First-principles data

With LDA, we obtain for a (100)-oriented surface of LaNi$_2$P$_2$ in I4/mmm, #139 (slab thickness = 4.0 Å) a work function of 3.71 eV.

With PBE, we obtain for a (11$\bar{2}$0)-oriented surface of AlInO$_3$ in R3c, #161 (slab thickness = 7.8 Å) a surface energy of 1.16 J/m2.

With PBE, we obtain for the (010) surface of Sb4Se3Te3 in C2/m (8.3 Å film) an ionization potential of 5.04 eV.

With PBE, we obtain for a neutral Mg-on-Si antisite in Mg$_2$SnSiN$_4$ in I$\bar{4}$, #82 (relative to the pure elements, supercell of 40 atoms) a formation energy of 5.50 eV.

With PBE, we obtain for the (110) surface of fluorite-type PtGa2 in Fm-3m (8.4 Å film) a density of states within about 0.2 eV of the Fermi level of 0.377 states/eV per atom.

Calculations on a 2D slab of rhombohedral GeBiSbTe4 in R3m (1 layer) with rev-vdW-DF2 (remark: doubtful) yield an electron affinity of 5.01 eV.

Calculations on ordered Ga$_{0.75}$In$_{0.25}$N in Cm, #8 with mBJ yield an electron effective mass of 0.20 m_e.

Calculations on a (100)-oriented surface of ordered Zr$_{0.5}$Ti$_{0.5}$O$_2$ in Pmn2$_1$, #31 (slab thickness = 5.8 Å) with r2SCAN (remark: doubtful: it includes the strain energy of another functional's geometry) yield a surface energy of 0.42 J/m2.

Calculations on the neutral Ga vacancy in gallium arsenide (GaAs) in Cmc2$_1$, #36 ((10$\bar{1}$0) biaxial strain ε = +1%, 32-atom cell, As-rich limit) with PET-OMat-S (machine-learned potential) yield a formation energy of 2.26 eV.

With SevenNet-l3i5 (machine-learned potential), we obtain for the (001) surface of MgHf2O5 in Cmcm (10.4 Å film) a surface energy of 1.58 J/m2.

With PET-OMAD-S+D3(BJ) (machine-learned potential), we obtain for a 2D slab of ScBiSb$_2$Te$_6$ in Pm, #6 (1-layer-thick film) a formation energy of -0.26 eV/atom.

Calculations on a neutral Se-on-S antisite in GeSSe in C2 (36-atom cell, from the pure elements) with WC (remark: doubtful: it includes the strain energy of another functional's geometry) yield a formation energy of 0.31 eV.

With SevenNet-0 (machine-learned potential), we obtain for cubic antiperovskite Ca3GeO in Pm-3m a longitudinal speed of sound in a polycrystal of 5.602 km/s, a transverse speed of sound in a polycrystal of 3.181 km/s and an elastic Debye temperature of 379.9 K.

Calculations on Th$_4$O$_4$Se$_3$S in I4mm, #107 with r²SCAN+D3(BJ) (remark: doubtful: it includes the strain energy of another functional's geometry) yield a formation energy of -3.31 eV/atom.

Calculations on Hg substituting for Ga (site 1 of 4) in InGa4As5 in R3m (1 in 16) with LDA yield a computed gap between filled and empty levels of 0.000 eV.

Calculations on a (0001) slab of FeRu$_3$ (t ≈ 8 Å, outermost Fe atoms replaced with Rh) with PBEsol (remark: doubtful) yield a mean distance to the nearest neighbour of 2.540 Å, a height between the outermost atoms of 6.352 Å and a distance from a replaced site to the nearest atom of the rest of the film of 2.611 Å.